Calculated properties

Crystal & Symmetry & System & Method & Remark & Electron affinity [eV] \\
\hline
pseudocubic Si₃P₄(110) & P4̄3m, cubic & top layer P, then 2 Si, from the bulk band edges & DFT-r2SCAN & - & 4.58 \\
orthorhombic BaAgScSe₂S(130) & Cmcm, orthorhombic & top layer Ag, then BaS, from the bulk band edges & DFT-HSE06 & - & 2.75 \\
tetragonal Sr₃Ti₂O₅F₄(001) & I4/mmm, tetragonal & top layer half a layer of F, then Sr, from the bulk band edges & DFT-HSE06 & - & 4.86 \\
Lu2Si2O7 & P43212 & (100) surface, ending in O (out of LuSiO2) over half a plane of O, half a plane of O and LuSiO, from the bulk band edges & DFT-HSE06 & - & 2.31 \\
sulvanite-type copper vanadium telluride(111) & P4̄3m, cubic & top layer 3 Cu, then 4 Te, from the bulk band edges & DFT-HSE06 & - & 4.87 \\
monoclinic KPrSiS₄(101̄) & P2₁, monoclinic & top layer Pr, then S, from the bulk band edges & r2SCAN+rVV10 & 4f levels left out & 2.37 \\
InAl2N3 & Cmc21 & (100) surface, ending in Al over N, from the bulk band edges & DFT-r2SCAN & - & 3.23 \\
Cu2ZnGeTeS3 & Cm & (010) surface, ending in S over Cu, from the bulk band edges & DFT-HSE06 & - & 4.68 \\
Pb6CdTeO10 & C2221 & (001) surface, ending in half a plane of O over O and PbTe, from the bulk band edges & DFT-r2SCAN & - & 3.87 \\
monoclinic rubidium dihydrogen phosphite(011) & P2₁/c, monoclinic & top layer H, then H and O, from the bulk band edges & DFT-r2SCAN & - & -0.28 \\
triclinic ordered CuGa₀.₇₅Al₀.₂₅Se₂(001) & P1, triclinic & top layer Cu, then Se, Cu, Se, Ga, Se, Ga, Se, Cu, Se, Cu, Se and Al, from the bulk band edges & DFT-HSE06 & - & 4.04 \\
CaS3O10 & P21/c & (001) surface, ending in O (out of 3 O) over O, S, O, 2 O (out of 3 O), SO, O, O, CaO2, 2 S, CaO2, O, O, SO, 3 O, O, S, O, O, S, O, 3 O, SO and 2 O, from the bulk band edges & DFT-r2SCAN & - & 3.22 \\